First-principles data

At the RPBE//r2SCAN+rVV10 level, the reaction H* + H* → H2(g) (recombinative desorption; both atoms leave one Si atom) with both atoms from the first of two neighbouring top atoms that aren't dimerised (SiH-H and SiH-H) on H-covered Si(001)-2×1, strained by −1.5% in its plane (2.29 nm² cell) (remark: not checked against measurements) shows an energy change of reaction, final state = separated products of 1.28 eV, a reaction energy, final state = products on the surface before desorption of 1.31 eV and a desorption energy of the gaseous product of -0.03 eV. According to r²SCAN, an O atom (bonded to 1 In, 1 Ga and 1 Zn; 2.92 Å from the defect) at an O vacancy holding one H (charge -1; as H on metal; the missing O was bonded to 1 In, 1 Ga and 1 Zn; nearest metals Ga at 1.7 Å, Zn at 1.9 Å, Zn at 2.9 Å, In at 3.2 Å and In at 3.6 Å) in amorphous InGaZnO4 of low density (5.24 g/cm³) (remark: not checked against measurements; a learned potential made the glass; it may ionize in a larger cell; metals trap two of the electrons, and in HSE06 such forms are almost never as stable as charge +1; without the cell's charged background, about 0.2 eV higher per unit of positive charge; with the core hole its sign may differ) has an initial-state contribution to the O 1s binding energy shift from the average over O atoms in the defect-free film of -0.34 eV and a ΔEB(O 1s, initial state) with respect to the same site in the defect-free cell of -0.17 eV. According to transition-state theory on optB88-vdW//r2SCAN+rVV10, tricarbonyl(trimethylenemethane)ruthenium adsorbed on a full inhibitor layer of butanethiol (bound by BuSH + OH* → C4H9S* + H2O; 5.6 per nm²), less one molecule per cell, on Cu2O(100) with 5.6 bridging OH per nm² (a model of copper's native oxide) (1.43 nm² cell) (remark: not checked against measurements; with estimated vibrations) has a base-10 logarithm of the rate constant for desorption of the intact molecule in s⁻¹ at 150 °C of 10.0, a base-10 logarithm of the rate constant for desorption of the intact molecule in s⁻¹ at 250 °C of 11.5 and a base-10 logarithm of the rate constant for desorption of the intact molecule in s⁻¹ at 350 °C of 12.4. According to r2SCAN-D4//ωB97X-D3(BJ), the gas-phase dissociative electron attachment e⁻ + InMe(O2CH) → InMe⁻ + O2CH (remark: not checked against measurements) has a thermodynamic threshold energy at 0 K of 2.64 eV. At the GGA-PBEsol level, the band of the N-N stretch of NH2 bonded to Hf and N (mixed with the wag of NH2 bonded to Hf and N; one mode per cell) at the reacting site after the step O-HfCl3* + N2H4 → O-HfCl2(NHNH2)* + HCl (earlier: HfCl4 binds at O-H and loses Cl as HCl) on (101)-oriented alpha-cristobalite SiO2 with 4.9 Q3 Si-OH surface sites per nm² (cell covering 1.6 square nanometres) (remark: such values missed their lab check in r2SCAN+rVV10; the product may have lower forms) shows a harmonic frequency of 894 cm⁻¹. According to PBE0-D3(BJ)//ωB97X-D3(BJ), gas-phase negative ion formation via e⁻ + SnCl2I2 → SnCl2I + I⁻ (remark: not checked against measurements) has a thermodynamic threshold energy at 0 K of -0.62 eV. At the r2SCAN-D4//ωB97X-D3(BJ) level, electron-impact ion-pair formation from gas-phase CH2SH giving HSCH⁺ and H⁻ (parent molecule: sulfanylmethyl radical) (remark: not checked against measurements) shows a thermodynamic threshold energy at 0 K of 11.70 eV. According to rev-vdW-DF2, SOCl2 adsorbed on Ru(0001), with a quarter layer of O in hcp hollows (2×2) (coverage 0.99 per nm², reacted: split into SO (on Ru) and 2 × Cl (on Ru), 2 S-Cl bonds opened) (remark: not checked against measurements; other products may be lower) has a reactive adsorption energy from the gas (negative if exothermic) of -4.97 eV.